Simulation summary

Crystal & Symmetry & System & Theory & Remark & Result \\
\hline
Sr2NiO4 & Pbam & - & DFT (r2SCAN) & - & volume 13.2 Å³ per atom \\
orthorhombic CsGaTiO$_{4}$ (cesium gallium titanium oxide) & Pna2$_{1}$, no. 33 & - & hybrid DFT (HSE06) & - & calculated smallest direct gap 5.96 eV; theoretical density 3.89 g/cm³ \\
orthorhombic SrMgO$_{2}$ (strontium magnesium oxide) & Pnma, no. 62 & - & DFT (r2SCAN) & - & enthalpy of formation -2.89 eV per atom \\
cubic CrBe$_{31}$C$_{16}$ (chromium beryllium carbide) & I-43m, no. 217 & (110) facet & DFT (r2SCAN) & - & surface energy γ 1.97 J/m2 \\
PdSi9 & R-3m & - & DFT (r2SCAN) & - & compression modulus 101 GPa \\
rhombohedral Sr$_{6}$WO$_{6}$F$_{6}$(0001) slab & R-3, no. 148 & - & r²SCAN+rVV10 & - & ionization potential (IP) 5.57 eV \\
Ta4Ir2N & Fd-3m & (111) surface & DFT (r2SCAN) & - & surface energy γ 2.61 J/m2 \\
monoclinic TlSr$_{5}$Zn$_{12}$O$_{18}$ (thallium strontium zinc oxide) & Pm, no. 6 & - & HSEsol & - & enthalpy of formation -1.84 eV per atom \\
orthorhombic YIn(CN$_{2}$)$_{2}$ & Pbcn, no. 60 & - & DFT (r2SCAN) & - & volume 16.8 Å³ per atom \\
cubic intermetallic Ni$_{2}$TiAl & Fm-3m, no. 225 & - & DFT (r2SCAN) & - & enthalpy of formation -0.64 eV per atom \\
Ge5TeSe4 & Pm & - & DFT (r2SCAN) & - & total magnetic moment per atom 0.00 Bohr magnetons per atom \\
In3Zr9N10 & P-3m1 & - & DFT (r2SCAN) & - & enthalpy of formation -1.60 eV per atom \\
ilmenite NaSbO$_{3}$ & - & - & DFT (r2SCAN) & - & enthalpy of formation -1.79 eV per atom \\
orthorhombic Pr$_{2}$TeSe$_{2}$ & Pnma, no. 62 & - & DFT (r2SCAN) & 4f levels left out & calculated band gap 0.55 eV \\
cubic intermetallic Ti$_{3}$Sn & Fm-3m, no. 225 & - & DFT (r2SCAN) & - & enthalpy of formation -0.26 eV per atom \\
orthorhombic ordered Ba$_{0.5}$Sr$_{0.5}$Si$_{2}$ & Pnma, no. 62 & - & HSEsol & - & calculated band gap 1.11 eV \\